Calculated properties

## NaLaZrO4 (P4/nmm)
r2SCAN results
remark: without LO-TO splitting
highest-frequency Γ mode without LO–TO splitting: 786 1/cm

## Ga<sub>3</sub>AlN<sub>4</sub> (I-42m, tetragonal), (001) biaxial strain, ε = +2.4%
r2SCAN results
remark: without LO-TO splitting
highest-frequency Γ mode without LO–TO splitting: 693 1/cm

## SnGeO4 (Pmmm)
HSE06 results
remark: without LO-TO splitting
highest-frequency Γ mode without LO–TO splitting: 874 1/cm

## CdAl<sub>4</sub>P<sub>4</sub>Te (R3m, rhombohedral), +2% axial strain along [11-20] at fixed cross-section
PBEsol results
remark: without LO-TO splitting
highest-frequency Γ mode without LO–TO splitting: 435 1/cm

## YSH (P6<sub>3</sub>/mmc, hexagonal), (11-20) biaxial strain, ε = +2%
LDA results
remark: without LO-TO splitting
highest-frequency Γ mode without LO–TO splitting: 1261 1/cm

## PbSi<sub>3</sub> (P3m1, trigonal)
r2SCAN results
remark: without LO-TO splitting
highest-frequency Γ mode without LO–TO splitting: 450 1/cm

## AgZn2AlTe4 (I-42m), at 1.5 GPa
LDA results
remark: without LO-TO splitting
highest-frequency Γ mode without LO–TO splitting: 327 1/cm

## PbSi<sub>4</sub>C<sub>5</sub> (I-4m2, tetragonal)
GFN1-xTB (tight binding) results
remark: without LO-TO splitting
highest-frequency Γ mode without LO–TO splitting: 733 1/cm